Calculated properties

1. CaSn2S5 (Pmmn): r²SCAN+D3(BJ) average electron effective mass 0.33 m_e
2. Cd2Zn2S3Se (R3m), (11-20) slab, t_film = 6.0 Å: DFT (r2SCAN) IP 6.07 eV
3. Al3AsSb2 (P63mc): DFT (r2SCAN) theoretical band gap E_g 0.76 eV
4. Ac4Cu4O4SeS3 (I4mm): hybrid DFT (HSE06) mixing enthalpy with respect to P4/nmm AcCuOS and P4/nmm AcCuOSe 0.925 meV per atom